Simulation summary

- otherwise clean GaP(110), reaction Al(CH3)2* → AlCH3* + CH3* (decomposition of an adsorbed fragment; the group's CH3 moves to a surface Ga atom that is bonded to its site, and its Al atom bonds to a surface P atom that is two bonds from its site) at two bonded surface atoms (Ga-CH3 and P-Al(CH3)2), 1.25 nm² cell: r2SCAN+rVV10 (remark: the initial surface has a lower form; the surface rearranged as it relaxed) zero-point correction to the reaction energy 0.02 eV
- Si(100)-(2×1), with one F on each dimer atom, etch step (*Ge)2(*SiF)SiF + F(g) → Si-F-Si, with the radical bridging the two atoms whose bond has parted (F• breaking the Si-Si dimer bond; Ge in place of two of the site's Si neighbours), 1.18 nm² cell: r2SCAN+rVV10 (remark: its electronic state is in doubt) ΔZPE of reaction (separated reactants → product) 0.06 eV